AlB$_2$N$_3$ [P6$_3$/mcm], atomically thin sheet, 2-layer-thick film / HSE06 hybrid DFT / ionization energy: 6.1 eV
Ba4Ag2N, (010) film, about 12 Å thick (on the ordered crystal's own axes), with Pb for the outermost Ba / r2SCAN meta-GGA / average DOS within approximately ±0.2 eV of the Fermi level: 0.690 states/eV per atom
CrPt$_6$Sb [P4/mmm], V$_\text{Sb}^{0}$ defect, 32-site supercell, all Δμ = 0 relative to the elemental phases / HSE06 hybrid DFT (remark: doubtful: it includes the strain energy of another functional's geometry) / energy of formation: 2.6 eV
Cu$_2$HfS$_3$ [C2/m] / SOGGA (remark: doubtful) / m$_h$* (harmonic average over directions): 1.001 m₀